Computed values

Cu9Ca2Sr (C2/m, no. 12) / GGA-PBEsol / electronic density of states near the Fermi level (within about 0.4 eV) 0.438 states/eV per atom
Al4W (Cm, no. 8), germanium replacing aluminum (site 2 of 7), 1 out of 24 / r²SCAN / lattice parameter a 5.255 Å / lattice parameter b 17.68 Å / c-axis lattice parameter 5.186 Å / mean dopant-site bond length (CN = 13) 2.903 Å / ΔV/V (per-atom volumes) -0.122 %
Ni3Pt4Ta2 (C2/m, no. 12) / EAM (force field) / min. optical phonon freq. at Γ (imag. as negative) 59.54 1/cm
AuFr5Br4 (Fmmm, no. 69), sulfur replacing bromine (site 2 of 2), 1 out of 12 / HSE06 (remark: doubtful: two programs disagree under PBEsol) / maximum site-projected spin moment 0.908 μ_B
LuHOSe (P21/m, no. 11) / MACE-MPA-0 (machine-learned potential) / formation enthalpy -2.07 eV atom⁻¹
Pt6Ge3Si (Amm2, no. 38) / r²SCAN / formation enthalpy -0.50 eV atom⁻¹
Al4NiSc2Si2 (I4/mmm, no. 139) / SevenNet-0 (machine-learned potential) / formation enthalpy -0.62 eV atom⁻¹
PtCaN (P42/mmc, no. 131), neutral nitrogen interstitial, 24-atom cell, μi = μi(pure element) / r²SCAN (remark: doubtful) / defect formation enthalpy ΔHf 2.05 eV
GaIn8Pt3 (Pm-3m, no. 221), cobalt replacing platinum, 1 out of 6 / r²SCAN / energy of substitution 2.18 eV
Hf4SeSTe6 (P3m1, no. 156) / r2SCAN+D3(BJ) / V/N 29.3 Å3/atom
Al3RhLa3Ge2 (P31m, no. 157), neutral germanium-on-aluminum antisite, 27-atom cell, μi = μi(pure element) / vdW-DF2 (remark: doubtful: it includes the strain energy of another functional's geometry) / defect formation enthalpy ΔHf 0.57 eV
Cu3Ni4Co(11-20) surface (P3m1, no. 156), film thickness 6.2 Å / SOGGA / computed bandgap energy 0.00 eV
AlMnF5 (Cmcm, no. 63), germanium replacing aluminum, 1 out of 6 / r²SCAN (remark: doubtful: two programs disagree under PBEsol) / energy of substitution 7.61 eV
Al4Ga3CuBa2 (P-4m2, no. 115), neutral barium-site vacancy, supercell size: 30 atoms / MGGAC / electronic density of states near the Fermi level (within about 0.4 eV) 0.353 states/eV per atom
Zn2Cd3Se2Te3(11-20) surface (R3m, no. 160), film thickness 6.5 Å / HSE06 / computed min. direct gap 2.319 eV
Ga4Zn3Ba (P4/mmm, no. 123), neutral barium-site vacancy, 32-atom cell, μi = μi(pure element) / SG4 (remark: doubtful: it includes the strain energy of another functional's geometry) / defect formation enthalpy ΔHf 3.65 eV
Cs4Cl3Br (Pm-3m), neutral Cl vacancy, 32-atom cell, from the pure elements / LDA (remark: doubtful: it includes the strain energy of another functional's geometry) / defect formation enthalpy ΔHf 5.18 eV
CrB-type ZrAl (Cmcm), Ta substituting for Zr, 1 in 12 / HISS / electronic density of states near the Fermi level (within about 0.4 eV) 0.431 states/eV per atom
phi-AgIn2 (I4/mcm), Sc substituting for Ag, 1 in 8 / HSE06 / electronic density of states near the Fermi level (within about 0.4 eV) 0.385 states/eV per atom
MoV2B4 (Immm, no. 71) / GGA-PBEsol / compression modulus 307 GPa
BiGaZn (F-43m, no. 216), neutral gallium-site vacancy, 24-atom cell, μi = μi(pure element) / r²SCAN (remark: doubtful) / defect formation enthalpy ΔHf -0.09 eV
HgCuAgGeS4 (I-4, no. 82), nickel replacing copper, 1 out of 4 / r²SCAN / lattice parameter a 5.629 Å / c-axis lattice parameter 10.80 Å / mean dopant-site bond length (CN = 4) 2.237 Å / ΔV/V (per-atom volumes) -0.140 %
AlRuTi4N2 (P-6m2, no. 187) / GGA-PBEsol (remark: without LO-TO splitting) / highest Γ-point phonon frequency 598 1/cm
gahnite (Al2ZnO4), rhenium replacing zinc, 1 out of 8 / mTASK / computed HOMO-LUMO gap 2.166 eV